Calculated properties

Mn3TiP6Te2O24 (R3) | r²SCAN+U shifted to the HSE06 gap | ordinary refractive index at 589 nm 1.86 | refractive index at 589 nm for light polarized along c 1.95
Zr₃In₃Al₂ (P6̄2m) | r²SCAN | unscreened Drude plasma energy 2.83 eV | smallest eigenvalue of the unscreened plasma frequency tensor 1.39 eV | first (lowest) plasmon energy 14.61 eV | solar absorptance αs (opaque) 47 % | luminous transmittance of a 10 nm thick film 21 % | hyperbolic bandwidth 0.00 eV
La₂AgSi₃ (Fmmm) | r²SCAN | volume 22.6 Å^3/atom
TaFeP₂ (Pnma) | r²SCAN | plasma frequency ωp 2.48 eV | r.m.s. Fermi speed 2.84 ×10⁵ m/s | interconnect figure of merit ρλ 25.4 ×10⁻¹⁶ Ω m² | min. plasma freq. 1.89 eV | largest principal plasma frequency 2.77 eV | electrical resistivity times electron mean free path (ρ·λ) for transport along the best axis 20.0 ×10⁻¹⁶ Ω m²
Sc₅ZrAl₃ (P6₃/mcm) | r²SCAN | Vzz(Zr) -3.15 ×10²¹ V/m² | electric field gradient asymmetry η at the zirconium nucleus 0.08 | magnitude of the Zr quadrupole coupling constant 13.4 MHz | max. NQR freq. (Zr) 4.02 MHz | Vzz(Al) 0.83 ×10²¹ V/m² | electric field gradient asymmetry η at the aluminum nucleus 0.12
ordered Ba₀.₂₅Sr₀.₇₅O (Pm3̄m) | r²SCAN shifted to the HSE06 gap | static index of refraction (electronic only) 1.85 | electronic contribution to the dielectric constant 3.43 | RI at 589 nm 1.89 | Abbe's number 34 | photon energy hν at the 1 per micron onset of direct absorption 4.29 eV | calculated blueshift of the absorption onset from the bandgap 0.37 eV
CrSnS3 (R-3) | r²SCAN+rVV10 | volume 20.9 Å^3/atom
FeCu₃ (P6̄m2) | r²SCAN | average Bader charge of Fe 0.18 e | average Bader charge of Cu -0.06 e
Sr4CaPd2 (Ima2) | r²SCAN | D(EF) 0.54 per eV per atom
Pt₂Cu₅Au₂ (C2/m) | r²SCAN | Pt 5d partial density of states at the Fermi level per eV per Pt atom 0.40 | Cu 3d partial density of states at the Fermi level per eV per Cu atom 0.15 | Au 5d partial density of states at the Fermi level per eV per Au atom 0.12
ScTiCu₄Zn₂ (P4/mmm) | r²SCAN | ρ × λ (worst axis) 13.8 ×10⁻¹⁶ Ω m²
TmNi₂Al₃ (P6/mmm) | r²SCAN (remark: metallic, and in good metals electrons carry most of the heat) | Pugh's ductility index (B/G) 1.56 | longitudinal speed of sound 5.97 km s⁻¹ | shear sound velocity 3.51 km s⁻¹ | average sound speed v_avg 3.89 km s⁻¹ | characteristic Debye temperature Θ 466 K | minimum lattice contribution to the thermal conductivity 1.2 W/(m K)
Sc16O15 (R-3m) | r²SCAN | volume 11.4 Å^3/atom
Cs₂ZnTiSe₄ (Fddd) | r²SCAN+rVV10 | electron occupation of the 5p subshell per cesium atom 6.0 | occupied Cs 5p band center relative to the valence band maximum -7.77 eV | electron occupation of the 3d subshell per zinc atom 10 | occupied Zn 3d band center relative to the valence band maximum -6.24 eV | electron occupation of the 3d subshell per titanium atom 2.8 | occupied Ti 3d band center relative to the valence band maximum -1.67 eV
N₂H₄·H₂O (P3₁21) | r²SCAN with spin–orbit coupling | Eg (r2SCAN+SOC) 5.21 eV
MgAu₂ (C2/m) | r²SCAN | real part of the dielectric function at 633 nm -16 | ε″(633 nm) 13